Calculated properties

antipolar Pbca phase of Hf₀.₅Zr₀.₅O₂ with Y and Ta substituted on 6.25% and 6.25% of the cation sites, respectively, clamped to the polar phase's (001) plane at 0% biaxial strain, in its own lowest orientation, one quasi-random Hf14Zr14Y2Ta2O64 cell by r2SCAN (remark: not checked against measurements) → ΔE vs. polar Pca21 film -11.1 meV per formula unit